Q: What does DFT (PBEsol) give for zinc blende indium(III) antimonide?
A: The theoretical density is 5.665 g/cm³, the average nearest-neighbor distance is 2.824 Å, the cell length a is 6.522 Å and the mean distance d_avg of the 4 nearest atoms from the In site is 2.824 Å.
When it is measured, the density is 5774 kg/m³ (zincblende, 300 K) and a = 6.479 Å (298 K).